First-principles data

1. Hf3Co5B2 [P4/mbm]: DFT-PBE lattice constant a 8.762 Å, lattice constant c 3.172 Å
2. AgMo [Cmmm]: PW91 density of states within about 0.2 eV of the Fermi level 0.735 states/eV per atom
3. PbSi7C4Ge4 [P3m1], at 5 GPa: PET-OMat-S (machine-learned potential) volume 15 Å³ per atom
4. Zn2HgBeS4 [P3m1]: MACE-MPA-0 (machine-learned potential) bulk modulus 68 GPa